Calculated properties

Compound & Space group & Functional & Re ε$_{r}$ at 633 nm wavelength & Imaginary dielectric function ε$_{2}$(633 nm) \\
\hline
La$_{4}$NiB$_{14}$ & P4/mnc & r²SCAN & 2.0 & 10 \\
Mg$_{3}$Ni$_{7}$As$_{4}$ & C2/m & r²SCAN & 0.38 & 16 \\
LaAuZn$_{2}$ & Cmcm & r²SCAN & -1.5 & 22 \\
Y$_{2}$TiPt$_{3}$Al$_{4}$ & P$\bar{4}$m2 & r²SCAN & -5.5 & 17 \\